DFT results

Compound	Space group	Case	Functional	Remark	Net magnetic moment [μB/atom]
FeCoB2	Amm2	+3% biaxial strain in the (100) plane	DFT-LDA	-	0.21
O2TeTm2	P-3m1	-	hybrid DFT (HSE06)	doubtful: the run may have ended in a false, metastable or unconverged electronic or spin state	0.68